reduced-density amorphous InGaZnO$_{4}$ (ρ = 5.53 g cm⁻³), O atom (bonded to 1 Ga and 2 Zn; 3.81 Å from the defect) at interstitial H (charge +1; as a hydroxyl; nearest metals Ga at 2.5 Å, In at 2.7 Å, In at 2.7 Å, In at 2.8 Å and Zn at 3.1 Å) by r²SCAN (remark: such values missed their lab check; a learned potential made the glass) => quadrupole coupling C_Q of ¹⁷O 5.48 MHz, field-gradient asymmetry η 0.30
α-alumina (R$\bar{3}$c, No. 167), diffusion of interstitial Li, path: the lowest for long-range travel within one plane, charge +1 by r²SCAN (remark: a rival form or path lies close; not checked against measurements) => migration barrier at a hydrostatic volume change of -1.5% 2.728 eV, migration barrier at a hydrostatic volume change of +1.5% 2.430 eV, migration barrier at -2% biaxial strain in the (001) plane 2.828 eV, migration barrier at +2% biaxial strain in the (001) plane 2.301 eV, migration barrier at -1% strain under uniaxial stress along [100] in the most favourable orientation 2.596 eV, migration barrier at +1% strain under uniaxial stress along [100] in the most favourable orientation 2.498 eV
clean Mo(110), N atom (bonded to 2 C, and to Mo of the surface) of intact adsorbed 1,2,4-triazole, coverage 0.89 × 10¹⁴ cm⁻² by r²SCAN ΔSCF on r²SCAN+rVV10 geometries (remark: not checked against measurements) => core-level N 1s binding-energy shift (relative to N bonded to 2 C in gaseous triazole, after adding the adsorbate-free surface's work function) -2.18 eV, initial-state part of the N 1s shift (relative to N bonded to 2 C in gaseous triazole, after adding the adsorbate-free surface's work function) 1.46 eV, final-state (screening) part of the N 1s shift (relative to N bonded to 2 C in gaseous triazole, after adding the adsorbate-free surface's work function) -3.64 eV
monoclinic HfO$_{2}$, space group P21/c, with Ti substituted on 6.25% of the cation sublattice, +2% biaxial strain relative to the polar phase's (111) plane, lowest-energy orientation for this phase, one Hf$_{30}$Ti$_{2}$O$_{64}$ SQS cell by r²SCAN+rVV10 (remark: not checked against measurements) => mean static permittivity (at fixed strain) 19.7, static permittivity normal to the film (at fixed strain, with its long axis at about 55° to the film's normal, its twofold axis at about 55° to the film's normal and the normal within its obtuse angle) 20.8, mean optical permittivity 4.85, lowest principal static permittivity (at fixed strain) 15.9, middle principal static permittivity (at fixed strain) 21.2, highest principal static permittivity (at fixed strain) 22.1
Si$_{3}$N$_{4}$(0001) (β phase, NH$_{2}$: 6.0 nm⁻², NH: 6.0 nm⁻²), intact adsorbed BF3, coverage 0.67 × 10¹⁴ cm⁻² by r²SCAN on r²SCAN+rVV10 geometries => shift of the vacuum level by the adsorbate (relative to the adsorbate-free surface) 1.06 eV
rutile TiO2, (111) film at -2% biaxial strain, space group C2/m, the ideal rutile cell's axes a ≤ b by r²SCAN+rVV10 (remark: this method missed its lab check; functionals disagree on whether it's polar; r2SCAN+rVV10 missed a lab check of how strain shifts anatase's soft mode; undoped rutile TiO2 comes out much too soft) => soft-mode frequency along a 61 cm-1, soft-mode frequency along b 61 cm-1, soft-mode frequency along c 61 cm-1, soft-mode share of the ionic permittivity along a 0.59, soft-mode share of the ionic permittivity along b 0.59, soft-mode share of the ionic permittivity along c 0.58
the gas-phase addition OsO4 + H2O → OsO3(OH)2 by ωB97M-V//ωB97X-D3(BJ) (remark: not checked against measurements) => activation enthalpy at 298 K (from separated reactants, singlet path) 112.0 kJ/mol
TiN(111) with a mixed O/OH termination (O:OH = 2:1) filling all sites of the next N layer, surface O atom (bonded to H and 3 Ti; donating an H bond to Br; level with the adsorbate-free surface's top heavy atom) beside reacted HBr (split into Br (with no bond to the surface) and H (on O)), coverage 1.08 × 10¹⁴ cm⁻² by r²SCAN on r²SCAN+rVV10 geometries (remark: an idealized termination; other products may be lower) => Bader charge of O (ground state) -1.33 e, Bader charge of O (with the core hole, counting its charge) -0.85 e